{"formula": "Ag2Br4LiRb", "sg": "I222, no. 23", "case": "neutral Ag on the Rb site, 32-atom cell, chemical potentials of the pure elements", "xc": "HSE06 hybrid DFT", "remark": "doubtful: it includes the strain energy of another functional's geometry", "formation energy [eV]": 3.49}
{"formula": "CuMg3RhY3Zn", "sg": "P3, no. 143", "case": "neutral Rh on the Mg site, 27-atom cell, chemical potentials of the pure elements", "xc": "HSE06 hybrid DFT", "remark": "doubtful: it includes the strain energy of another functional's geometry", "formation energy [eV]": -0.72}
{"formula": "AgScSe4Sn2", "sg": "P2/m, no. 10", "case": "neutral Sn on the Sc site, 32-atom cell, chemical potentials of the pure elements", "xc": "r²SCAN+SOC", "remark": "doubtful: it includes the strain energy of another functional's geometry", "formation energy [eV]": 3.07}
{"formula": "Al2CoCu", "sg": "Fm-3m, no. 225", "case": "neutral Al on the Cu site, 32-atom cell, chemical potentials of the pure elements", "xc": "DFT (PBEsol)", "remark": "doubtful", "formation energy [eV]": 0.67}
{"formula": "Ta3W", "sg": "P4/mmm, no. 123", "case": "neutral N in an interstitial position, 32-atom supercell, W-rich conditions", "xc": "MS1", "remark": "doubtful: it includes the strain energy of another functional's geometry", "formation energy [eV]": -1.73}
{"formula": "As2Nb7P6Ta", "sg": "Cm, no. 8", "case": "neutral vacancy on the Nb sublattice (site 2 of 7), 32-atom cell, chemical potentials of the pure elements", "xc": "r2SCAN meta-GGA", "formation energy [eV]": 4.44}
{"formula": "Mg4Pd3", "sg": "R-3", "case": "neutral H interstitial, 28-atom cell, Pd-rich", "xc": "PET-OMAD-S (machine-learned potential)", "formation energy [eV]": -0.05}
{"formula": "Mg2La", "sg": "P63/mmc", "case": "neutral La-on-Mg antisite (site 2 of 2), 36-atom cell, La-rich", "xc": "rev-vdW-DF2", "remark": "doubtful: it includes the strain energy of another functional's geometry", "formation energy [eV]": 0.20}
{"formula": "Al3AuNi4", "sg": "P4/mmm, no. 123", "case": "neutral Ni on the Al site (site 3 of 3), 32-atom cell, chemical potentials of the pure elements", "xc": "HSE06 hybrid DFT", "remark": "doubtful: it includes the strain energy of another functional's geometry", "formation energy [eV]": 1.67}
{"formula": "Pb6Se7Sn2Te", "sg": "Pm, no. 6", "case": "neutral Sn on the Pb site (site 3 of 6), 32-atom cell, chemical potentials of the pure elements", "xc": "GAM", "remark": "doubtful: it includes the strain energy of another functional's geometry", "formation energy [eV]": 0.14}
{"formula": "MoRuVW", "sg": "F-43m, no. 216", "case": "neutral Mo on the W site, 32-atom cell, chemical potentials of the pure elements", "xc": "HSE06 hybrid DFT", "remark": "doubtful: it includes the strain energy of another functional's geometry", "formation energy [eV]": 0.03}
{"formula": "GaLaPd", "sg": "P-6m2, no. 187", "case": "neutral H in an interstitial position, 36-atom cell, chemical potentials of the pure elements", "xc": "r²SCAN+SOC", "remark": "doubtful: it includes the strain energy of another functional's geometry", "formation energy [eV]": -0.30}